Relaxed structures from a DFT study of Zn on Al's site near the interface of amorphous Al2O3 on amorphous In3GaZn2O8

They can include metastable forms and reference structures, such as a clean host or a free molecule. Learned potentials proposed many of the starting structures, and made any amorphous part.

A periodic cell (Al103Ga20In60O316Zn41, net moment 1 μB), relaxed in HSE06:
540
Lattice="11 11 0 -11 11 0 0 0 26.1985" pbc="T T T"
O -3.459 9.458 0.246
O 0.329 10.05 0.2
O 0.327 21.06 0.206
O 7.536 9.464 0.252
In -2.752 3.514 0.394
In -2.747 14.514 0.392
In 2.585 3.758 0.649
O -5.463 7.179 0.615
O 5.54 7.18 0.613
In 2.588 14.754 0.661
Zn -4.078 11.216 0.798
Zn 6.918 11.223 0.802
Zn -7.408 11.338 0.763
Zn 3.594 11.347 0.767
O -1.754 5.159 1.024
Ga -5.252 5.298 1.049
O -1.758 16.165 1.027
Ga -5.252 16.298 1.042
In 3.474 7.464 1.092
O 1.322 7.705 1.13
In -1.613 9.082 1.077
O -5.005 14.194 1.138
O 5.997 14.185 1.147
In 3.467 18.465 1.091
O 1.312 18.706 1.134
In -1.62 20.09 1.088
O 3.876 5.223 1.413
In 0.106 6.006 1.4
O 3.878 16.22 1.419
In 0.102 17.005 1.417
Zn 0.062 2.416 1.602
Zn 0.069 13.407 1.614
O -1.81 2.257 1.716
O -7.728 9.673 1.743
O 3.278 9.678 1.742
O -1.803 13.253 1.707
Zn -9.665 9.708 1.947
Zn 1.34 9.704 1.942
O -7.694 13.034 1.911
O 3.315 13.037 1.92
O 1.055 3.981 2.257
O 1.059 14.966 2.275
O -1.52 7.477 2.399
O -5.136 11.122 2.432
O 5.879 11.129 2.447
O -1.535 18.486 2.409
O -2.128 10.49 2.579
O 8.872 10.492 2.599
O -10.133 11.8 2.574
O 0.888 11.787 2.575
Zn -2.517 5.715 2.727
Zn -2.53 16.721 2.726
O -4.459 5.667 2.757
In -5.632 13.121 2.769
In 5.369 13.13 2.795
O -4.471 16.669 2.757
O -7.084 7.268 3.142
O 3.942 7.275 3.144
Zn 4.162 5.176 3.417
Zn 4.146 16.184 3.423
Ga -0.659 11.084 3.498
Ga 10.345 11.086 3.514
Ga -8.64 12.534 3.468
Ga 2.369 12.533 3.479
Zn -2.114 13.707 3.537
Zn -2.1 2.702 3.552
O 0.602 6.505 3.604
In -6.727 9.436 3.574
O 0.264 9.436 3.625
In 4.292 9.459 3.563
O 0.582 17.492 3.602
O 0.266 20.436 3.635
O -3.826 12.954 3.948
O -1.534 4.49 4.03
O 7.176 12.968 3.966
O -1.551 15.491 4.021
Ga -0.773 7.729 4.106
Ga -0.785 18.723 4.115
O -4.849 8.927 4.187
O 6.154 8.948 4.221
In -3.729 10.697 4.155
In 7.289 10.705 4.175
O -6.255 14.497 4.176
O 4.754 14.521 4.203
In 0.676 4.446 4.301
Zn 2.351 7.106 4.295
O -7.479 11.334 4.287
O 3.588 11.374 4.287
In 0.664 15.429 4.314
Zn 2.323 18.098 4.292
O -0.97 1.458 4.642
In -4.537 6.907 4.589
In 6.449 6.916 4.589
O -0.947 12.478 4.606
O 2.7 5.269 4.829
O 2.682 16.268 4.836
O 1.781 2.582 4.871
O 1.798 13.578 4.883
O -2.432 7.145 5
O -2.446 18.138 5.007
O -8.037 8.687 5.233
O 2.972 8.721 5.213
Zn 1.206 9.488 5.372
Zn 1.204 20.478 5.382
O -2.17 10.18 5.598
O 8.837 10.162 5.63
In -4.684 13.879 5.611
In 6.354 13.903 5.638
O -4.102 5.003 5.689
O -4.142 15.995 5.677
O -0.138 8.103 5.882
O -0.138 19.085 5.885
Zn -6.674 11.497 6.043
O -4.657 11.486 5.985
Zn 4.391 11.523 6.047
O 6.429 11.525 6.044
In -2 4.983 6.064
In -2.034 15.981 6.051
In 3.123 3.876 6.215
In 3.163 14.872 6.199
O 0.151 4.864 6.285
O -5.796 6.941 6.274
O 5.186 6.958 6.273
O 0.114 15.855 6.281
Zn 1.161 1.58 6.489
In 9.124 12.035 6.524
In -1.824 12.056 6.48
Zn 1.194 12.604 6.528
O -6.48 13.385 6.604
O 4.566 13.399 6.63
O -2.883 13.947 6.745
O -2.862 2.967 6.808
In -2.089 8.416 6.837
O 1.187 10.672 6.846
O -9.808 10.653 6.864
In -2.092 19.402 6.863
Zn 0.409 6.589 7.059
In -7.094 8.239 7.124
In 3.925 8.3 7.107
Zn 0.388 17.569 7.063
Zn -5.094 5.481 7.326
Zn -5.147 16.471 7.3
O -0.398 2.032 7.461
O -0.38 13.046 7.482
O -1.619 6.418 7.636
O -6.675 10.276 7.604
O 4.359 10.325 7.61
O -1.652 17.4 7.637
O 2.13 2.807 7.743
O 2.158 13.842 7.746
O 1.826 7.791 7.824
O 1.813 18.747 7.864
O -3.793 8.748 7.979
O 7.192 8.768 7.981
In -4.549 10.755 7.99
O 4.171 4.701 8.077
In 6.482 10.792 8.059
O 4.212 15.721 8.079
Ga 0.952 9.483 8.195
Ga 0.944 20.456 8.206
O -2.635 11.572 8.388
O 8.398 11.597 8.505
O -0.794 9.134 8.74
In -6.993 13.518 8.693
In 4.033 13.551 8.71
O -0.79 20.069 8.729
In -3.226 13.78 8.841
O -4.127 4.839 8.939
O -5.045 12.715 8.923
In 7.813 13.823 8.915
O -4.181 15.827 8.918
O 5.988 12.747 8.991
In 0.37 2.97 9.067
In 0.371 14.017 9.1
O -6.595 8.01 9.221
O 4.38 8.066 9.213
Zn -2.321 5.623 9.256
Zn -2.361 16.599 9.253
O -1.572 14.842 9.705
O -1.479 3.895 9.81
Zn 2.311 7.559 9.771
O -9.165 9.641 9.823
O 1.845 9.667 9.808
In -7.029 10.082 9.847
Zn 2.24 18.52 9.826
In -4.429 8.156 9.874
In 6.557 8.158 9.863
In 3.983 10.135 9.861
In 4.848 5.2 10.032
O -7.705 12.047 9.989
O 3.284 12.088 9.988
In 4.786 16.256 10.039
O -4.922 10.183 10.168
O 6.098 10.179 10.207
In -1.75 11.124 10.186
Ga -0.846 8.083 10.308
O -0.117 12.316 10.319
Ga -0.871 19.087 10.32
O -0.091 1.324 10.361
O 1.74 3.701 10.411
O -2.49 7.211 10.414
In 9.215 11.219 10.364
O 1.784 14.791 10.385
O -2.509 18.21 10.407
O 0.529 6.912 10.508
Zn -9.453 11.427 10.67
Zn 1.529 11.446 10.652
O -6.418 14.266 10.708
O 4.589 14.309 10.725
O 0.498 17.945 10.66
Zn -5.06 12.63 10.924
O -3.051 12.703 10.88
O 3.208 6.325 11.001
Zn 5.981 12.791 10.991
O 8.007 12.866 10.992
O -4.999 6.52 11.142
O 5.988 6.531 11.127
O 3.183 17.339 11.053
O -1.224 9.542 11.463
O -1.182 20.55 11.521
Ga -8.024 13.798 11.583
Ga 2.945 13.823 11.558
In 1.424 5.338 11.68
In -1.82 14.002 11.878
In 1.383 16.348 11.855
In -1.65 3.181 11.977
O -7.303 9.528 12.012
O 3.705 9.531 11.996
Zn -3.158 6.462 12.172
Zn -3.163 17.433 12.153
In -6.528 7.486 12.294
In 4.461 7.487 12.28
O -8.895 12.34 12.325
O 2.076 12.352 12.302
O -0.191 15.023 12.426
O -3.098 15.567 12.604
O -0.151 4.475 12.745
O -3.034 4.609 12.712
O -4.807 8.569 12.737
O 6.194 8.555 12.733
O -5.698 12.239 12.689
O 5.338 12.228 12.694
O 2.825 4.17 12.812
Zn 5.484 10.34 12.768
Zn -5.527 10.35 12.818
O 2.862 15.141 12.839
O -0.943 1.558 13.294
Ga -1.118 9.006 13.259
O -1.009 12.435 13.296
Ga -1.095 19.971 13.303
O 0.587 8.332 13.404
O -2.349 7.639 13.502
O -2.339 18.614 13.505
Ga 0.874 1.426 13.644
In 2.395 9.414 13.615
Ga 0.813 12.439 13.593
In -8.557 9.405 13.657
O 0.594 19.365 13.739
O 3.389 7.529 13.997
O 0.865 16.668 14.019
O 3.393 18.496 14.005
Ga 5.885 12.981 14.245
Ga -5.15 13.053 14.22
O 5.602 14.837 14.245
O -5.39 14.898 14.237
Al -0.068 15.217 14.155
Al -3.628 4.197 14.304
Al -3.546 15.224 14.275
Zn 3.756 4.505 14.386
O -3.339 13.432 14.445
Zn 3.777 15.451 14.403
Al 0.156 4.277 14.468
O 1.293 10.927 14.538
O 7.684 13.435 14.505
In -3.891 8.556 14.614
In 7.1 8.551 14.595
O -9.682 10.907 14.561
O -4.683 10.492 14.684
O 6.331 10.504 14.679
O 0.918 13.879 14.733
O 0.987 2.793 14.832
O -1.574 9.954 14.806
O 9.422 9.976 14.808
O 1.442 5.422 14.897
Zn 0.664 7.181 14.908
O -1.581 15.495 15.022
Al 0.711 18.08 14.964
In -1.895 12.104 15.199
In 9.156 12.126 15.228
O -1.384 4.433 15.338
O -3.706 5.607 15.44
O -3.757 16.693 15.362
O -7.956 9.348 15.721
O 3.058 9.408 15.681
Al 3.68 7.675 15.827
O 4.006 5.804 15.907
Al -7.377 7.607 15.855
O -5.391 7.659 15.943
O 5.61 7.692 15.938
O -5.772 12.585 15.946
O 4.032 16.755 15.927
Al -2.059 16.955 15.942
O -0.839 18.261 15.854
O -0.956 7.287 15.969
O 5.232 12.569 15.967
Al -2.034 5.918 16.086
Al 1.798 10.527 16.243
O 1.896 17.868 16.22
O 3.002 3.508 16.328
Al -1.295 8.997 16.323
Al -9.192 10.486 16.267
Al -4.876 11.076 16.312
Al 6.141 11.065 16.319
O 2.987 14.524 16.285
Al -1.259 19.979 16.291
Al -5.254 5.851 16.44
Al 5.724 5.852 16.398
O 1.924 7.058 16.394
Al 1.19 13.642 16.498
Al 1.254 2.585 16.622
Al 2.277 5.179 16.593
O 8.05 8.511 16.605
O -3.013 8.638 16.636
O -0.609 1.998 16.739
O -0.646 13.078 16.673
Al 2.348 16.187 16.714
O -3.198 11.45 16.783
O 7.826 11.401 16.787
O 0.26 9.742 16.925
O -8.901 12.081 16.888
O 2.022 12.143 16.869
O 0.27 20.701 16.936
Al -6.48 13.874 16.983
Al 4.512 13.87 16.978
O 0.627 15.316 17.042
O 0.612 4.25 17.129
O -5.286 15.192 17.232
Al -1.216 3.592 17.332
O 5.699 15.182 17.269
O 5.477 9.842 17.399
O -5.549 9.857 17.401
Al -1.246 14.586 17.403
Al -4.507 8.295 17.502
Al 6.523 8.28 17.492
O -2.131 16.169 17.527
O -2.127 5.17 17.69
O 3.823 7.766 17.85
O -2.978 13.903 17.849
O 8.026 13.884 17.794
O -7.162 7.737 17.875
O -4.397 6.432 17.972
O -4.4 17.424 17.958
Al -3.76 4.427 18.148
Al -3.755 15.474 18.111
O -8.436 10.222 18.248
O 2.569 10.267 18.202
Al 4.06 9.414 18.346
Al 7.907 12.237 18.338
O 2.503 5.308 18.381
Al -6.937 9.39 18.364
Al -3.103 12.244 18.351
O -6.799 13.022 18.475
O 4.168 13.034 18.466
O 2.518 16.302 18.463
Al 0.809 9.628 18.656
Al -8.453 12.098 18.724
Al 2.511 12.133 18.709
Al 0.809 20.61 18.68
O 1.424 2.536 18.768
O 1.402 13.579 18.808
Al 2.676 6.945 18.921
Al 1.078 4.367 19.041
Al 2.684 17.961 18.962
O 1.306 8.008 19.14
Al 1.074 15.376 19.092
O -0.814 3.481 19.175
O 6.794 8.556 19.245
O -4.542 11.617 19.176
O 6.446 11.631 19.155
O -0.821 14.503 19.192
O 1.297 18.991 19.169
O -4.227 8.559 19.26
O -0.869 9.108 19.266
O -0.873 20.095 19.281
O -1.688 11.895 19.362
O 9.303 11.887 19.365
Al -0.136 1.85 19.514
O 0.033 5.763 19.457
Al -0.134 12.861 19.543
O 0.007 16.759 19.457
O -10.246 11.196 19.562
O 0.769 11.215 19.555
Al -3.82 6.827 19.697
Al -3.817 17.825 19.693
O -3.563 4.749 19.892
Al -1.591 5.048 19.886
Al -0.366 7.447 19.893
O -3.533 15.771 19.867
Al -0.367 18.445 19.916
O -2.106 6.823 20.012
Al -5.939 12.56 19.982
Al 5.045 12.565 19.972
Al -1.598 16.053 19.962
O -2.107 17.823 20.037
O 4.498 9.384 20.131
O -6.5 9.38 20.153
Al -4.649 10.018 20.298
Al 6.348 10.018 20.28
Al -1.542 10.365 20.259
Al 9.456 10.365 20.262
O -7.67 11.887 20.413
O 3.316 11.897 20.404
O 3.407 6.786 20.518
O 3.404 17.796 20.56
O 1.835 4.301 20.865
O -5.097 6.422 20.888
O 5.903 6.417 20.874
O 1.808 15.329 20.911
O -5.111 13.862 20.974
O 5.867 13.855 20.98
O -3.051 10.227 21.066
O 7.941 10.227 21.057
O 0.43 1.909 21.255
Al -6.201 7.794 21.302
Al 4.789 7.789 21.278
O 0.424 12.911 21.278
Al -4.895 15.665 21.325
Al 6.108 15.661 21.325
O -5.452 11.396 21.395
O 5.537 11.389 21.376
O 2.055 9.832 21.548
Al -7.239 10.492 21.491
Al 3.766 10.503 21.474
Al -10.079 11.197 21.458
Al 0.934 11.197 21.453
O -1.212 4.664 21.596
Al 2.91 5.504 21.612
O 0.107 7.461 21.61
O -8.956 9.834 21.557
O -1.196 15.648 21.638
O 0.117 18.44 21.629
O -0.612 10.421 21.732
O 10.377 10.42 21.742
Al 2.911 16.515 21.656
O -4.868 8.826 21.975
O 6.123 8.819 21.953
Al 1.348 3.11 22.066
Al 1.344 14.11 22.093
O 4.33 4.598 22.21
O 4.325 15.594 22.229
Al -4.518 12.711 22.305
Al 6.478 12.699 22.303
Al 1.661 8.157 22.375
Al 1.662 19.167 22.394
Al 0.056 5.771 22.478
Al 0.076 16.768 22.525
O -7.41 8.287 22.586
O 3.586 8.257 22.572
Al 7.513 9.595 22.643
Al -3.473 9.597 22.653
O -2.86 13.309 22.699
O 8.136 13.308 22.686
O -3.856 4.863 22.839
O 1.836 6.302 22.759
O -3.851 15.867 22.835
O 1.849 17.32 22.811
Al -2.206 4.121 22.958
O -8.271 13.435 23.013
O 2.728 13.422 23.019
Al -2.209 15.113 22.989
O 0.588 4.052 23.301
O -7.052 10.931 23.294
O 3.949 10.92 23.286
O 0.606 15.057 23.336
Al -0.58 10 23.423
O -10.015 11.428 23.431
O 0.986 11.413 23.432
Al -0.597 21.004 23.431
O -2.057 8.91 23.465
O 6.989 11.096 23.549
Al -6.886 14.416 23.515
Al 4.114 14.402 23.521
O -2.071 19.912 23.464
O -3.993 11.099 23.568
O -1.227 5.897 23.739
O -5.445 13.396 23.69
O 5.552 13.383 23.694
O -1.225 16.901 23.762
O 0.708 8.801 23.853
Al -8.385 11.875 23.874
Al 2.617 11.857 23.874
O 0.697 19.813 23.862
O 4.964 6.439 24.104
O -6.032 6.454 24.1
Al -4.489 5.768 24.24
Al -6.899 7.919 24.214
Al 4.103 7.908 24.203
Al -4.488 16.77 24.239
Al -5.618 10.813 24.336
Al 5.381 10.81 24.334
Al -2.49 12.497 24.255
Al 8.527 12.532 24.252
Al -1.792 7.386 24.403
Al -1.797 18.394 24.41
O -1.685 3.368 24.589
O -1.198 11.318 24.559
O 9.797 11.326 24.559
O -1.68 14.365 24.606
O -3.486 7.123 24.834
O -5.656 9.112 24.813
O 5.345 9.105 24.801
O -3.49 18.127 24.833
Al 0.055 3.828 24.942
Al 0.057 14.821 24.969
Al 0.502 0.593 25.346
O 2.782 8.047 25.342
O -7.009 14.392 25.3
O 3.99 14.384 25.306
O 2.775 19.056 25.347
Al 0.503 11.585 25.35
O -8.68 11.615 25.549
O 2.323 11.602 25.549
O -4.426 4.63 25.595
Al 0.981 8.399 25.613
O -3.562 12.788 25.65
O 7.44 12.792 25.643
Al -5.335 13.581 25.591
Al 5.666 13.576 25.596
O -4.418 15.63 25.59
Al 0.972 19.409 25.622
O 0.415 2.31 25.841
O -0.777 7.766 25.787
Al -4.495 8.214 25.811
Al 6.505 8.219 25.811
O -5.833 11.761 25.826
O 5.17 11.754 25.829
O -0.789 18.783 25.794
O 0.425 13.3 25.852
O 1.008 4.917 25.956
O 1.006 15.912 25.981
